Computed values

Task: estimate the HSE06 on r2SCAN+rVV10 geometries result for Hf₀.₅Zr₀.₅O₂:K (Pca2₁, 6.25% cation-site substitution, 4.69% of O sites vacant for charge balance) (no applied stress, one quasirandom Hf₁₅Zr₁₅K₂O₆₁ supercell, single-domain homogeneous reversal by way of the T phase (P4_2/nmc)) (remark: not checked against measurements; a more distorted form of the stress-free polar phase is lower; the tetragonal structure is distorted; the reversed state isn't stable).
Answer: energy barrier to attain the tetragonal phase 23.6 meV per formula unit

Q: What does r²SCAN give for trivalent Si center back-bonded to two Si atoms and one O atom near the interface of Si(001)/SiO₂/HfO₂ (0.6 Å into the Si from interface 1, the upper (001) face of Si against SiO2, total charge 0, reaction: Si• + HF → Si-F + H) (remark: one path at one site in one model; not checked against measurements)?
A: The reaction energy at infinite separation of reactants and products is -0.13 eV.

Task: estimate the PBEsol result for diffusion of the interstitial H along the Σ7 (21-30) twin boundary in WC-type TaN (remark: not checked against measurements).
Answer: diffusion barrier along [0001] 0.39 eV, diffusion barrier along [45̄10] 1.99 eV, migration barrier along the easiest direction, referenced to bulk -1.27 eV and migration barrier in the easiest direction minus the bulk's, plus the segregation energy -2.60 eV

Q: What does r2SCAN+rVV10 give for Mo-on-Al substitution near the interface between an amorphous Al₂O₃ overlayer and a MoS₂ monolayer (2.0 Å from interface 1 in a-Al₂O₃, coordinated by 4 O) (remark: one site in one model; the glass itself may hold the carrier; includes a wider rearrangement of the stack; the defect moves or rebonds away from this site; not converged with the cell's size; an unsure charge correction; the same calculation in HSE06 missed its lab check)?
A: The defect level (+3/+2) above the valence band edge of monolayer MoS₂ is 0.22 eV.

Q: What does transition-state theory on rev-vdW-DF2//r2SCAN+rVV10 give for the reaction O-H* + O-SiH2(NEt2)* → (O)2SiH2* + HNEt2 (later ligand exchange; following O-H* + SiH2(NEt2)2 → O-SiH2(NEt2)* + HNEt2; the grafted Si is bonded to one O of the surface) on (OH + H)/Si(100)-(2×1) at one pair per dimer with all OH along the same edge of the row (calculated in a cell of 1.18 square nanometers) (remark: r2SCAN+rVV10 missed its lab check on barriers; may be largely strain)?
A: The log₁₀(k/s⁻¹) for barrier crossing at 100 °C is 1.9, the log₁₀(k/s⁻¹) for barrier crossing at 200 °C is 4.1, the log₁₀(k/s⁻¹) for barrier crossing at 300 °C is 5.6 and the log₁₀(k/s⁻¹) for barrier crossing at 400 °C is 6.6.

Task: estimate the RPBE on rescaled r2SCAN geometries result for the V_Mo–F complex in dimolybdenum carbide in Pbcn, No. 60 (F coordinated by 3 Mo and 1 C) (remark: not checked against measurements).
Answer: binding energy of interstitial fluorine to the vacancy excluding ZPE (positive for attraction) 2.36 eV and vacancy trap binding energy for the fluorine interstitial (attraction positive, r2SCAN ZPVE included) 2.35 eV

Task: estimate the HISS + one-dimensional multiphonon theory with HSE06 coupling result for Ti-site Pt in antiferrodistortive strontium titanate (total magnetization (μB): 0 for q = 0, 1 for q = -1) (remark: depends on the cell's size; may include a distortion of the host itself; such values missed their lab check badly, and real capture can be far faster).
Answer: direct NMP electron capture cross section, 300 K, charge state 0 1.5e-19 cm²

Q: What does HSE06-D3(BJ)//r2SCAN+rVV10 give for the reaction O-H* + O-AlMe2* → (O)2AlMe* + CH4 (later ligand exchange; following O-H* + AlMe3 → O-AlMe2* + CH4; the grafted Al is bonded to one O and one OH of the surface) on (1̄11) surface of monoclinic HfO₂, hydroxylated with 2.3 terminal and 2.3 bridging OH per nm² (calculated in a cell of 1.31 square nanometers)?
A: The lowest unoccupied eigenvalue of the final-state slab (E_vac = 0, any gas-phase product removed) is -2.02 eV.

Task: estimate the HSE06 at r2SCAN's lattice result for the P-N pair (P_N–Nᵢ) in gallium nitride (charge -1, C1 symmetry, local vibrational mode: the highest of 3 found about its light atoms, shared by the defect's P and N).
Answer: harmonic frequency 961 cm^-1

Q: What does TASK give for oxygen interstitial close to the amorphous Al₂O₃/amorphous In₃GaZn₂O₈ interface (host a-Al₂O₃, depth from interface 2: 1.5 Å, bonded neighbors: 2 O at q = +2, 2 Al and 1 Ga at q = -2) (remark: one site in one model; shallow levels aren't counted; the defect moves or rebonds away from this site; its depth differs with its charge)?
A: The stable charge state q at E_F = E_V (amorphous In₃GaZn₂O₈) is 1 e and the q at E_F = E_CBM of amorphous In₃GaZn₂O₈ is -2 e.

Task: estimate the DD-r2SCAN result for the In-In pair (In_Sn–In_Sn) in tetragonal rutile tin dioxide (most stable configuration of each charge state) (remark: the supercell may bias an open shell's anisotropy; not checked against measurements).
Answer: biaxial strain coefficient of the formation energy, (001) plane, tensile strain positive, charge state q = 0 -161 meV/%, dE_f/dε for uniaxial stress ∥ [100] (ε > 0 in tension, q = 0, min. over orientations) -35 meV/% and rate of change of the formation energy with uniaxial-stress tensile strain along [100], q = 0, highest value over orientations -29 meV/%

Q: What does RPBE//rev-vdW-DF2 give for the reaction MoH2Cp2* → MoHCp2* + H* on Si-terminated tetragonal MoSi2(112) precovered with 4.8 I per nm² (1.65 nm² cell) (remark: the surface itself rearranges; the layer rearranges into a higher form than its reference, and a lower one may exist; the reactant is unbound in this method, so this means little)?
A: The activation barrier relative to the adsorbed reactant is 0.79 eV.